Simulation summary

When a Zn atom (bonded to 5 O; 3.61 Å from the defect) at interstitial H (charge -1; as H on metal; nearest metals Zn at 1.7 Å, In at 1.9 Å, Zn at 2.4 Å, In at 3.1 Å and Ga at 3.5 Å) in InGaZnO4 in the amorphous phase is calculated with HSE06 on r2SCAN geometries (remark: such values missed their lab check; a learned potential made the glass; usually not the lowest form at this charge), the quadrupole coupling C_Q of ⁶⁷Zn is -17.2 MHz.
When a Zn atom (bonded to 4 O at 1.94 to 2.07 Å) in In-Ga-Zn oxide (amorphous, 5:1:3 metal atomic ratio) (pristine structure from quench run 4) is calculated with HSE06 on r2SCAN geometries (remark: such values missed their lab check; a learned potential made the glass), the quadrupole coupling C_Q of ⁶⁷Zn is 19.5 MHz.
We ran LAK on r2SCAN geometries on a Zn atom (bonded to 4 O; 3.61 Å from the defect) at interstitial H (charge -1; as a hydroxyl; nearest metals Zn at 2.3 Å, Ga at 2.3 Å, Ga at 2.5 Å, Ga at 3.2 Å and Zn at 3.3 Å) in amorphous Ga-Zn oxide (Ga:Zn = 1:1) (remark: such values missed their lab check; a learned potential made the glass; it may ionize in a larger cell; metals trap two of the electrons, and in HSE06 such forms are almost never as stable as charge +1; includes a lasting rearrangement of the glass; the sign means little, as η is near 1) and found that its quadrupole coupling C_Q of ⁶⁷Zn is -39.4 MHz.
We ran LAK on r2SCAN geometries on a Zn atom (bonded to 4 O; 3.18 Å from the defect) at interstitial H (charge -1; as H on metal; nearest metals Ga at 1.6 Å, In at 2.2 Å, Zn at 3.2 Å, Zn at 3.3 Å and Zn at 3.3 Å) in In-Ga-Zn oxide (amorphous, 3:1:2 metal atomic ratio) (remark: such values missed their lab check; a learned potential made the glass; usually not the lowest form at this charge) and found that its quadrupole coupling C_Q of ⁶⁷Zn is -7.4 MHz.
We ran DFT-r2SCAN on a Zn atom (bonded to 4 O at 1.94 to 2.03 Å) (the lower in coupling of 2 such) in amorphous In-Zn oxide (In:Zn = 1:3) (defect-free, quenched sample 1) (remark: such values missed their lab check; a learned potential made the glass) and found that its quadrupole coupling C_Q of ⁶⁷Zn is -15.4 MHz and its field-gradient asymmetry η is 0.50.
When a Zn atom (bonded to 3 O; to 4 O without the defect; 3.43 Å from the defect) at interstitial H (charge -1; as a hydroxyl; nearest metals Zn at 2.4 Å, Ga at 2.5 Å, Zn at 2.6 Å, In at 2.8 Å and In at 3.0 Å) in In-Ga-Zn oxide (amorphous, 5:1:6 metal atomic ratio) is calculated with HSE06 on r2SCAN geometries (remark: such values missed their lab check; a learned potential made the glass; it may ionize in a larger cell; metals trap two of the electrons, and in HSE06 such forms are almost never as stable as charge +1), the quadrupole coupling C_Q of ⁶⁷Zn is 17.3 MHz.
We ran r2SCAN with semicore states on a Zn atom (bonded to 4 O at 1.88 to 2.01 Å) in In-Ga-Zn oxide (amorphous, 2:1:1 metal atomic ratio) (pristine structure from quench run 4) (remark: such values missed their lab check; a learned potential made the glass) and found that its quadrupole coupling C_Q of ⁶⁷Zn is -25.1 MHz.
When a Zn atom (bonded to 4 O; 2.54 Å from the defect) at interstitial H (charge +1; as a hydroxyl; nearest metals Zn at 2.5 Å, Zn at 2.7 Å, In at 2.7 Å, Zn at 2.7 Å and Ga at 2.8 Å) in amorphous In-Ga-Zn oxide (In:Ga:Zn = 1:3:6) is calculated with DFT-r2SCAN (remark: such values missed their lab check; a learned potential made the glass; includes a lasting rearrangement of the glass), the quadrupole coupling C_Q of ⁶⁷Zn is 23.1 MHz and the field-gradient asymmetry η is 0.60.